Calculated properties

With r2SCAN on r2SCAN+rVV10 geometries, we obtain for a surface Al atom (bonded to 3 O, and to Cl of the adsorbate; 0.4 Å above the adsorbate-free surface's top heavy atom; one of 3 alike) beside the adsorbed product of the step MoCl5 → MoCl4* + Cl* on clean (0001) face of Al2O3 in the alpha phase (adsorbed at an areal density of 0.73/nm²) (remark: the product may have lower forms) a Q_Bader of Al (ground state) of 2.46 e, an Al Bader charge (core-hole state, incl. hole charge) of 2.87 e and an initial-state Al 2p3/2 CLS range over like atoms (max − min) of 0.09 eV.